We ran SOGGA on a film with its surfaces parallel to the (010) planes of AuSn4 (thickness t ≈ 12 Å) and found that its work function Φ is 4.0 eV.
We ran r2SCAN on the (100) MnCo surface in Pmma (11.6 Å thin film) and found that its work function Φ is 5.3 eV.
We ran optB88-vdW on the (11-20) surface of SrPtZn in P-6m2 (6.5 Å film) and found that its work function Φ is 3.5 eV.
When the (110) Rh3Pt surface in P4/mmm (5.7 Å thin film) is calculated with r2SCAN, the work function Φ is 5.2 eV.
When the (001) Hf2RuAu6 surface in C2/m (6.2 Å thin film) is calculated with HSE06, the work function Φ is 4.7 eV.
We ran HSE12s on a film with its surfaces parallel to the (110) planes of Ta3Ag2 (approx. thickness 7 Å, Au instead of the outermost Ag) and found that its work function Φ is 4.8 eV.
When the (10-11) Ba3Sr2In4 surface in P-3m1 (18.4 Å thin film) is calculated with PBEsol, the work function Φ is 2.4 eV.
When the (010) Sc6NiZn5 surface in Cmmm (13.9 Å thin film) is calculated with r2SCAN+rVV10, the work function Φ is 3.9 eV.
When the (110) surface of Sc5ZrRh4 in P4/mmm (4.5 Å film) is calculated with r2SCAN, the work function Φ is 3.7 eV.
When the (110) Pd2ZnIn surface in Fm-3m (11.1 Å thin film) is calculated with LDA, the work function Φ is 4.9 eV.
When the (010) SrAu2Sn2 surface in P21/m (4.6 Å thin film) is calculated with HSEsol (remark: doubtful), the work function Φ is 3.6 eV.
When the (10-11) surface of Au4In2Sb in R-3m (9.4 Å film) is calculated with PBEsol, the work function Φ is 4.6 eV.